Computed values

Si substituting for Ni at the coincidence interface of Si-terminated NiSi2(111) with Ti-terminated TiN(111) (substituting for Ni 1.7 Å from the interface plane, one antisite atom per 0.88 nm², matched at 7:12 surface cells, rotated by 10.9°, TiN strained by -2.8% and -2.8%) was studied in r2SCAN (remark: not checked against measurements; an idealized interface, with no sites tried inside the TiN), where its segregation energy from a substitutional site in bulk NiSi2 (negative if bound) equals -0.27 eV.
Within r2SCAN, Cl-for-Ni substitution at the Σ5 (210)[001] STGB of fluorite NiSi2 (substituting for Ni 1.3 Å from the boundary plane, one solute atom per 1.30 nm²) (remark: not checked against measurements; the solute relaxes over 1 Å off that site) is found to have a segregation energy from a substitutional site in bulk NiSi2 (negative if bound) of -2.45 eV.
Within r2SCAN, S substituting for Si at the metastable form of the coincidence interface of Si-terminated NiSi2(111) with O-terminated α-quartz SiO2(0001) (substituting for Si 0.2 Å from the interface plane, one solute atom per 0.88 nm², matched at 7:4 surface cells, rotated by 19.1°, SiO2 strained by 2.4% and 2.4%) (remark: not checked against measurements; an idealized interface, with no sites tried inside the SiO2; the partner has distorted; the clean interface may be only metastable; the two sides sheared, so it depends on the coverage; the solute relaxes over 1 Å off that site) is found to have a segregation energy from a substitutional site in bulk NiSi2 (negative if bound) of -1.89 eV.
the S atom occupying an interfacial Si site in the NiSi2(111)/3C-SiC(111) coincidence structure (both slabs Si-terminated) (substituting on the most open Si site, one solute atom per 1.13 nm², matched at 9:13 surface cells, rotated by 13.9°, SiC strained by 2.9% and 2.9%) was studied in r2SCAN (remark: not checked against measurements; an idealized interface, with no sites tried inside the SiC), where its segregation energy from a substitutional site in bulk NiSi2 (negative if bound) equals -1.28 eV.